Simulation summary

Task: estimate the rev-vdW-DF2//r²SCAN+rVV10 result for W(CO)<sub>6</sub> on clean amorphous InGaZnO<sub>4</sub> (undissociated, 0.86 molecules/nm²) (remark: not checked against measurements; one small patch, and a learned potential made the glass; a bond of the surface opens).
Answer: E<sub>slab</sub>+ads − E<sub>slab</sub> − E<sub>ads</sub>,free -0.88 eV

Q: What does r²SCAN+rVV10 give for the removal of one surface atom as H2O(g) on siloxane-bridged α-quartz SiO<sub>2</sub>(0001) with 3.5 HCl/nm² adsorbed on the bare surface (1.44 nm² slab cell) (remark: not checked against measurements; a rebuilt layer, which a real surface needn't reach; an upper bound)?
A: The energy required for removal at the least strongly held site found, any ligands being taken from the surface is 1.46 eV.

Task: estimate the rev-vdW-DF2 result for H<sub>2</sub> adsorbed on Rh(111) with an I precoverage of 6.0 nm⁻² (slab cell with a surface area of 1.01 nm²).
Answer: minimum adsorbate–surface H–Rh distance 1.70 Å and length of the H–H bond in the adsorbed state 0.90 Å

Task: estimate the optB88-vdW//rev-vdW-DF2 result for the reaction CHNH2* → NH2* + CH* on Si-terminated ZrSi2(021) (axes c < a < b) (remark: the same calculation in rev-vdW-DF2 missed its lab check).
Answer: transition-state energy relative to the adsorbed reactant 1.30 eV